With DFT (PBEsol), we obtain for monoclinic ordered Sr<sub>0.25</sub>Ca<sub>0.75</sub>Ag<sub>2</sub> [C2] a V/N of 22.9 Å^3/atom. With HISS, we obtain for the (100) surface of NiTaO4 [I41md] (9.8 Å film) an E<sub>vac</sub> − E<sub>VBM</sub> of 9.12 eV. Calculations on Cu4Li3 [C2/m] with HSE06 hybrid DFT yield a calculated energy band gap of 0.00 eV. Calculations on monoclinic As<sub>2</sub>SSc<sub>3</sub> [C2/c] with r2SCAN meta-GGA yield an average bond length from S to its 6 closest atoms of 2.698 Å.